Crystal, Symmetry, System, Method, Remark, Surface formation energy [J/m^2]
Cu2CdGeTe2Se2, "C2, #5", (11-1) facet, r²SCAN, may be polar, 0.42